compound	symmetry	system	functional	zero phonon line (hole capture at charge -1) [eV]	relaxation energy (hole capture at charge -1) [eV]	mean phonon energy (hole capture at charge -1) [meV]	lower bound on the Huang Rhys factor (hole capture at charge -1)	classical barrier to nonradiative capture (hole capture at charge -1) [eV]	emission peak if radiative (hole capture at charge -1) [eV]
2H-MoS2	P6_3/mmc, #194	Mo-site Au (AuMo)	DFT-HSE06	0.70	0.09	27	3.3	1.06	0.61